First-principles data

DFT (PBE) gives Ir8Nb3Ti (P-4m2) a ΔHf of -0.27 eV per atom.

DFT (PBEsol) predicts that a sheet of ScSbSTe2 has a ΔHf of -0.77 eV per atom.

r²SCAN+D3(BJ) gives ScCuAsCl (R3m) (remark: doubtful: it includes the strain energy of another functional's geometry) a ΔHf of -0.83 eV per atom.

DFT (PBE) predicts that CrWS4 (P-6m2) (remark: doubtful: it includes the strain energy of another functional's geometry) has a ΔHf of -0.76 eV per atom.